DFT results

With HSE06 on r2SCAN geometries, we obtain for an H atom (neighbours Zn at 1.61 Å (which has 3 O); nearest O at 2.55 and 2.81 Å; H at 1.59 Å) at two interstitial H from a split H2 (charge 0; as one H on metal and a hydroxyl; the metals nearest to either H are Zn at 1.6 Å, Zn at 2.5 Å, In at 2.6 Å, In at 2.6 Å and In at 2.8 Å) in amorphous In-Ga-Zn oxide (In:Ga:Zn = 1:1:2) (remark: such values missed their lab check, which had only other elements; a learned potential made the glass) a quadrupole coupling C_Q of ²H of 0.052 MHz and a field-gradient asymmetry η of 0.27.

Calculations on an H atom (of a hydroxyl; nearest O at 0.995 and 1.68 Å; its O has In at 2.28 Å (which has 6 O), In at 2.36 Å (6 O), In at 2.53 Å (4 O)) at interstitial H (charge -1; as a hydroxyl; nearest metals In at 2.4 Å, In at 2.7 Å, In at 2.7 Å, In at 2.8 Å and Zn at 2.8 Å) in amorphous In-Zn mixed oxide with a molar In-to-Zn ratio of 2:1 with LAK on r2SCAN geometries (remark: such values missed their lab check, which had only other elements; a learned potential made the glass; the structure isn't a minimum in HSE06; it may ionize in a larger cell; metals trap two of the electrons, and in HSE06 such forms are almost never as stable as charge +1) yield a quadrupole coupling C_Q of ²H of 0.202 MHz and a field-gradient asymmetry η of 0.08.

With r²SCAN, we obtain for an H atom (of a hydroxyl; nearest O at 0.996 and 1.68 Å; its O has Ga at 1.93 Å (which has 4 O), In at 2.15 Å (5 O), In at 2.52 Å (6 O)) at an O vacancy holding two H (charge +2; as one H on metal and a hydroxyl; the missing O was bonded to 3 In and 1 Ga; nearest metals In at 2.1 Å, In at 2.2 Å, Ga at 2.4 Å, In at 2.4 Å and Ga at 3.7 Å) in amorphous oxide with a metal composition of In:Ga:Zn = 3:2:1 (remark: such values missed their lab check, which had only other elements; a learned potential made the glass) a quadrupole coupling C_Q of ²H of 0.199 MHz and a field-gradient asymmetry η of 0.05.

With r²SCAN, we obtain for an H atom (of a hydroxyl; nearest O at 0.969 and 2.44 Å; its O has Zn at 2.05 Å (which has 4 O), Zn at 2.10 Å (5 O), In at 2.30 Å (6 O)) at interstitial H (charge +1; as a hydroxyl; nearest metals Zn at 2.4 Å, Zn at 2.5 Å, Zn at 2.6 Å, Zn at 2.7 Å and In at 2.7 Å) in amorphous In-Zn mixed oxide with a molar In-to-Zn ratio of 1:2 (remark: such values missed their lab check, which had only other elements; a learned potential made the glass) a quadrupole coupling C_Q of ²H of 0.295 MHz and a field-gradient asymmetry η of 0.02.